First-principles data

Task: estimate the r2SCAN+rVV10 result for Y$_2$LaSrSe$_4$ [No. 10].
Answer: interband ε2 (3 eV) 0.84 and interband ε2 (5 eV) 6.4

Q: What does r2SCAN shifted to the HSE06 gap give for Li$_4$Br$_3$Cl [No. 31]?
A: The refractive index at 589 nm (along a) is 1.66, the refractive index at 589 nm (along b) is 1.66 and the refractive index at 589 nm (along c) is 1.67.